First-principles data

Crystal; Case; Theory; Remark; Average length of the bonds undergoing the stretching vibration [Å]
(101)-oriented alpha-cristobalite SiO2 with 4.9 Q3 Si-OH surface sites per nm²; band of the Hf-O stretch of O bonded to Hf and Sn (one mode per cell) at the reacting site after the step Sn-O-H* + HfCl4 → Sn-O-HfCl3* + HCl (earlier: SnCl4 binds at O-H and loses Cl as HCl, then H2O replaces the grafted group's Cl with OH, releasing HCl (three times)), cell covering 1.6 square nanometres; rev-vdW-DF2; the product may have lower forms; 1.992
Ru(0001) with hcp-site O at one-quarter-monolayer coverage in a (2×2) arrangement; band of the symmetric Ru-F stretch of F bonded to two Ru (one mode per cell) at the reacting site after the step WF6 → WF5* + F*, cell covering 1.0 square nanometres; rev-vdW-DF2; the product may have lower forms; 2.159